Simulation summary

Within r2SCAN+rVV10, the band of the Mo-O stretch of O bonded to Mo (one mode per cell) at the reacting site after the step MoO2Cl* → MoO2* + Cl* (earlier: MoO2Cl2 dissociates at its bond to Cl) on pristine Rh(111) slab (lateral cell size 1.0 nm²) (remark: such values missed their lab check in r2SCAN+rVV10; the product may have lower forms) is found to have a harmonic wavenumber of 972 cm-1.
NH3* dissociation to NH2* + H* on PF3/Mo(110) with 3.6 PF3 species/nm² (simulation cell of 1.12 nm² in the surface plane) was studied in r2SCAN+rVV10//rev-vdW-DF2 (remark: not checked against measurements), where its reaction energy (each species adsorbed separately) equals -0.60 eV.
Within harmonic transition-state theory on RPBE//rev-vdW-DF2, (CH3)2NNH2* dissociation to CH3N(CH2)NH2* + H* on CH3/Ru(0001) with 5.9 CH3 species/nm² (simulation cell of 1.02 nm² in the surface plane) (remark: any barrier to entering the layer is left out; may be too fast, as any rise to the separated fragments isn't counted) is found to have a log10 of the reaction probability per collision from the gas (300 °C, if the layer doesn't block it) of -15.9.
The reaction O-SiH2(OH)* + H2O → O-SiH(OH)2* + H2 (co-reactant's ligand exchange; following O-H* + SiH2(NEt2)2 → O-SiH2(NEt2)* + HNEt2 and then O-SiH2(NEt2)* + H2O → O-SiH2(OH)* + HNEt2; the grafted Si is bonded to one O of the surface) on α-cristobalite SiO2(101) with a single-silanol surface concentration of 4.9 × 10¹⁴ cm⁻² (periodic cell with a 1.63 nm² cross section) was studied in HSE06-D3(BJ)//r2SCAN+rVV10 with a CCSD(T) cluster correction (remark: not checked against measurements), where its adsorption energy before reaction (negative if bound) equals -0.75 eV, its reaction energy (from the separated reactants to the separated products) equals -1.22 eV, its reaction energy (from the separated reactants to the adsorbed products, before desorption) equals -1.29 eV and its desorption energy of the gaseous product equals 0.07 eV.
Cl-doped rutile GeO2 (P42/mnm) with 1.04% of the O sites substituted (7.5×10²⁰ cm⁻³) (periodically repeated neutral dopants, lattice constants fixed at the undoped r2SCAN values, no SOC) was studied in TASK on r2SCAN geometries (remark: not checked against measurements), where its dopant scattering potential for electrons (rms matrix element times cell volume, between states 0.62 Å⁻¹ apart and 1.07 eV from the band edge) equals 100 eV Å³.
polar orthorhombic (Pca21) Hf0.5Zr0.5O2 with Mg on 6.25% of the cation sites and compensating vacancies on 3.12% of the O sites (0% biaxial strain relative to the polar phase's (001) plane, lowest-energy orientation for this phase, one Hf15Zr15Mg2O62 SQS cell) was studied in r2SCAN+rVV10, where its volume per cation site equals 33.43 Å³ and its mean in-plane stress (positive if tensile) equals 0.1 GPa.
Within rev-vdW-DF2, the reaction Co(tmeda)Cl2* → Co(tmeda)Cl* + Cl* on Co/Si-terminated CoSi2(110) (tmeda: tetramethylethylenediamine) (remark: this method missed its lab check) is found to have an activation barrier from the adsorbed reactant of 0.11 eV and an energy of the transition state relative to the gas-phase reactant of -2.35 eV.
An Al–Al defect pair (AlGe–AlGe) in rutile GeO2 (charge -1, spin 1/2, about Cs symmetry, nucleus: Al with 6 O at 1.84 to 1.97 Å, part of the defect, 1.97 Å from the atom with the most spin) was studied in r2SCAN on HSE06 geometries, where its quadrupole coupling eQVzz/h of ²⁷Al equals -4.03 MHz and its net spin on the atom (in its Voronoi cell) equals -0.006 electrons.
The 12 Zn atoms in amorphous InGaZnO_x (In/Ga/Zn molar ratio 1/4/1) (quenched sample no. 6, free of defects) was studied in LAK on r2SCAN geometries (remark: such values missed their lab check; a learned potential made the glass), where its mean size of the quadrupole coupling C_Q of ⁶⁷Zn (over all) equals 23.2 MHz, its mean size of the quadrupole coupling C_Q of ⁶⁷Zn (over the 9 bonded to 4 O) equals 25.4 MHz and its mean size of the quadrupole coupling C_Q of ⁶⁷Zn (over the 3 bonded to 5 O) equals 16.6 MHz.
A C atom (bonded to H and 3 F) of intact adsorbed CHF3 on bare m-HfO2(001) surface (coverage = 0.95/nm2) was studied in HSE06 ΔSCF on r2SCAN+rVV10 geometries (remark: its lab check passed, but had no case like this; the surface is metastable, as it has a lower form; a bond of the surface opens; less sure, as electrons probably drifted into a level that the hole pulls down), where its core-level C 1s binding energy (from the vacuum level of the adsorbate-free surface, calibrated to one measured line) equals 299.40 eV.
Within HSE06 hybrid DFT, Be on B's site next to a vacancy of N in BN in F-43m (in its lowest form at each charge) (remark: not checked against measurements) is found to have a lowest principal value of the elastic dipole (positive if it expands the crystal) (charge +1, Fermi level at the valence band top) of 3.0 eV, a middle principal value of the elastic dipole (positive if it expands the crystal) (charge +1, Fermi level at the valence band top) of 11.4 eV and a highest principal value of the elastic dipole (positive if it expands the crystal) (charge +1, Fermi level at the valence band top) of 11.4 eV.
Within ωB97M-V//ωB97X-D3(BJ), gaseous Ti(OMe)3(AsH3) (name: (arsine)trimethoxotitanium) (remark: not checked against measurements; a ground state's spin is unsure) is found to have an adiabatic electron affinity of 0.30 eV.